Calculated properties

| formula | space group | system | functional | remark | result |
|---|---|---|---|---|---|
| InAl4PAs4 | R3m, no. 160 | Ge_As (site 3 of 4), 1-in-16 replacement | DFT-LDA | doubtful: the moment doesn't fit the electron count, so bands are partly filled on this k-mesh | total spin magnetic moment of the cell 0.556 μ_B; maximum site-projected spin moment 0.074 μ_B |
| scheelite-type yttrium orthovanadate | - | H_O, H doping level: 6.25% | r2SCAN meta-GGA | - | total spin magnetic moment of the cell 1 μ_B; maximum site-projected spin moment 0.751 μ_B |
| Pb4SSe2Te | P2/m | neutral Pb-on-Te antisite, 32-atom cell | DD-r²SCANH | doubtful: the moment doesn't fit the electron count, so bands are partly filled on this k-mesh | total spin magnetic moment of the cell 1.5 μ_B; maximum site-projected spin moment 0.400 μ_B |
| SrAgTeF | P4/nmm, no. 129 | Bi_Te, 1-in-8 replacement | r2SCAN meta-GGA | doubtful | total spin magnetic moment of the cell 0.333 μ_B; maximum site-projected spin moment 0.093 μ_B |
| zinc(II) selenide | R3m, no. 160 | neutral V_Zn (site 2 of 4), 32-atom simulation cell | DFT (PBEsol) | doubtful | total spin magnetic moment of the cell 0.138 μ_B; maximum site-projected spin moment 0.017 μ_B |
| In7GaPAs7 | P1, no. 1 | neutral V_In (site 3 of 7), 32-atom simulation cell | r²SCAN+rVV10 | doubtful | total spin magnetic moment of the cell 0.905 μ_B |
| Ag2Ga2STe3 | C2 | P substituting for Te (site 1 of 2), 1 in 12 | DFT-LDA | doubtful: the moment doesn't fit the electron count, so bands are partly filled on this k-mesh | total spin magnetic moment of the cell 0.839 μ_B; maximum site-projected spin moment 0.335 μ_B |
| KNaMg2P2 | P4mm, no. 99 | Te_P (site 2 of 2), 1-in-8 replacement | TPSSh | doubtful: the k-mesh, or the interpolation on it, may be too coarse | total spin magnetic moment of the cell 0.500 μ_B; maximum site-projected spin moment 0.010 μ_B |
| hexagonal perovskite barium nickelate | - | Br_O, Br doping level: 8.33% | r²SCAN+rVV10 | - | total spin magnetic moment of the cell 1 μ_B; maximum site-projected spin moment 0.808 μ_B |
| Cs2TeCl4Br2 | I4/mmm, no. 139 | neutral V_Cl, 36-atom simulation cell | DFT (PBEsol) | - | total spin magnetic moment of the cell 1 μ_B; maximum site-projected spin moment 0.332 μ_B |
| Ba2LaRuO6 | R-3 | Se substituting for Ru, 1 in 4 | DFT (PBEsol) | not the ground state | total spin magnetic moment of the cell 8 μ_B; maximum site-projected spin moment 1.515 μ_B |
| sodium hexafluorovanadate(III) | P21/c, no. 14 | Hg_Na (7-fold site), Hg doping level: 16.7% | r2SCAN meta-GGA | - | total spin magnetic moment of the cell 3 μ_B; maximum site-projected spin moment 1.307 μ_B |